Simulation summary

ordered YP$_{0.25}$Sb$_{0.75}$ (space group Cmmm, no. 65)
functional: PET-OMat-S (machine-learned potential)
remark: without LO-TO splitting
maximum zone-center phonon frequency (no LO-TO splitting): 221 cm^-1

InAl3P2Sb2 (space group R3m), +1.5% biaxial strain in the (0001) plane
functional: DFT-r2SCAN
remark: without LO-TO splitting
maximum zone-center phonon frequency (no LO-TO splitting): 430 cm^-1